Computed values

| Formula | System | Functional | Remark | Result |
|---|---|---|---|---|
| Ti 2-mer on clean Si(100) reconstructed p(2×2) with buckled dimers | lowest form found, unreacted with the surface | HSE06+D3(BJ)//r2SCAN+rVV10 | the same calculation in r2SCAN+rVV10 missed its lab check; may include a change of the surface itself; an atom lies within the surface; rests on an intact structure that is metastable against reacting with the surface; the program warned about an electronic state; the flat form isn't level | binding energy per atom against isolated adatoms (positive if bound) -0.12 eV; energy to detach one atom as an isolated adatom -0.24 eV; binding energy per atom against free atoms (positive if bound) 4.41 eV |
| a 6-atom Ta cluster on bare TiN(111), ending in Ti | lowest form found, unreacted with the surface | RPBE | the same calculation in r2SCAN+rVV10 missed its lab check; a larger cell may hold a lower, longer shape; the program warned about an electronic state; the slab's magnetism may be an artefact | binding energy per atom against isolated adatoms (positive if bound) 1.13 eV; energy to detach one atom as an isolated adatom 1.73 eV |
| Ru cluster (n = 3) deposited on α-cristobalite SiO$_2$(101) with 4.9 Q³ (single) silanols per nm² | lowest form found, unreacted with the surface | DFT (PBEsol) | the same calculation in r2SCAN+rVV10 missed its lab check; may include a change of the surface itself; rests on an intact structure that is metastable against reacting with the surface; the flat form isn't level | binding energy per atom against isolated adatoms (positive if bound) 2.22 eV; energy to detach one atom as an isolated adatom 3.65 eV |